Calculated properties

formula, symmetry, functional, "resistivity of a square wire of width 8 nm at 300 K, including spin-orbit coupling [μΩ-cm]"
CHf₆, "P3̄m1, No. 164", GGA-PBEsol, 44.1
PtTa, "P4/mmm, No. 123", GGA-PBEsol, 16.2